DFT results

compound; symmetry; case; theory; total spin population on the C atoms [electrons]; total spin population on the N atoms [electrons]
carbon (C); Fd3̄m; point defect N_C, defect charge 0, electron spin 1/2, point symmetry close to C_3v; PBEsol on HSE06 geometries; 0.82; 0.18